Calculated properties

| crystal | space group | functional | result |
|---|---|---|---|
| V2AuN | R-3m | r²SCAN | nearest neighbours (V–N) 1.99 Å; nearest neighbours (V–Au) 2.82 Å |
| Rb2GdYSe4 | P-3m1 | r2SCAN+rVV10 shifted to the HSE06 gap | refractive index at long wavelengths 2.27; electronic permittivity 5.15; refractive index at 589 nm 2.42; birefringence at long wavelengths 0.102; birefringence at 589 nm 0.143; Abbe number 11 |
| ZrTa5 | Cmmm | r²SCAN | absorption of a small sphere in water (400 to 700 nm) 20 μm²/μm³; absorption of a small sphere in water (700 to 1350 nm) 3.2 μm²/μm³ |
| K3Mg2CoF9 | P-3m1 | r2SCAN+U | volume 12.9 Å³ per atom |